{"compound": "Cd3 Mg1 S2 Te2", "space_group": "R3m", "method": "MS0", "electron band mass [m_0]": 0.14}
{"compound": "C6H16O14", "space_group": "P-1", "system": "-0.5% biaxial strain in the (001) plane", "method": "HSE06+D3(BJ)", "electron band mass [m_0]": 0.67}
{"compound": "triclinic magnesium pyrovanadate", "system": "+0.5% uniaxial strain along [010]", "method": "DFT-PBEsol", "remark": "doubtful", "electron band mass [m_0]": 5.17}
{"compound": "Ge1 Hg2 Se4", "space_group": "I-42m", "method": "DFT-r2SCAN", "electron band mass [m_0]": 0.12}